Computed values

hexagonal ZrTaAlC (P-6m2, no. 187) by r2SCAN meta-GGA => colour CIELAB (L*) 74, colour CIELAB (a*) -2, colour CIELAB (b*) 0.00, colour CIELAB (C*) 2
tetragonal La2ScRh4As3 (P-4m2, no. 115) by r2SCAN meta-GGA => colour CIELAB (L*) 73, colour CIELAB (a*) 3, colour CIELAB (b*) -6, colour CIELAB (C*) 6
monoclinic TiH2Se2 (C2/m, no. 12) by r2SCAN+rVV10 => colour CIELAB (L*) 57, colour CIELAB (a*) 18, colour CIELAB (b*) 7, colour CIELAB (C*) 20
hexagonal BiPd2Te2 (P6_3/mmc, no. 194) by r2SCAN+rVV10 => colour CIELAB (L*) 83, colour CIELAB (a*) 1, colour CIELAB (b*) -1, colour CIELAB (C*) 2
tetragonal Fe4Rh5Au (P4/mmm, no. 123) by r2SCAN meta-GGA => colour CIELAB (L*) 82, colour CIELAB (a*) 0.00, colour CIELAB (b*) -1, colour CIELAB (C*) 1
orthorhombic Y5ScIn6 (Immm, no. 71) by r2SCAN meta-GGA => colour CIELAB (L*) 82, colour CIELAB (a*) 0.00, colour CIELAB (b*) -1, colour CIELAB (C*) 1
ScCo2AlC (Cmcm) by r2SCAN meta-GGA => colour CIELAB (L*) 76, colour CIELAB (a*) -2, colour CIELAB (b*) 3, colour CIELAB (C*) 4
tetragonal Y3BC3 (P4/mmm, no. 123) by r2SCAN meta-GGA => colour CIELAB (L*) 60, colour CIELAB (a*) 3, colour CIELAB (b*) -2, colour CIELAB (C*) 4
orthorhombic CaAg2Zn10 (Fmmm, no. 69) by r2SCAN meta-GGA => colour CIELAB (L*) 89, colour CIELAB (a*) 1, colour CIELAB (b*) 3, colour CIELAB (C*) 4
Sr2InSn (P21/m) by r2SCAN meta-GGA => colour CIELAB (L*) 73, colour CIELAB (a*) 2, colour CIELAB (b*) -1, colour CIELAB (C*) 2
tetragonal Pt2MnIn (I4/mmm, no. 139) by r2SCAN meta-GGA => colour CIELAB (L*) 77, colour CIELAB (a*) 2, colour CIELAB (b*) 3, colour CIELAB (C*) 4
CuAgZn (Imm2) by r2SCAN meta-GGA => colour CIELAB (L*) 96, colour CIELAB (a*) -9, colour CIELAB (b*) 27, colour CIELAB (C*) 28
BaPd5Si3 (Cmcm) by r2SCAN meta-GGA => colour CIELAB (L*) 78, colour CIELAB (a*) -1, colour CIELAB (b*) 7, colour CIELAB (C*) 7
orthorhombic SrCa3Ni (Pmn2_1, no. 31) by r2SCAN+rVV10 => colour CIELAB (L*) 85, colour CIELAB (a*) 0.00, colour CIELAB (b*) 5, colour CIELAB (C*) 5
monoclinic Y2NiCu2 (C2/m, no. 12) by r2SCAN meta-GGA => colour CIELAB (L*) 81, colour CIELAB (a*) 0.00, colour CIELAB (b*) 3, colour CIELAB (C*) 3
NdFe4P12 (Im-3) by r2SCAN meta-GGA => colour CIELAB (L*) 74, colour CIELAB (a*) 1, colour CIELAB (b*) 1, colour CIELAB (C*) 2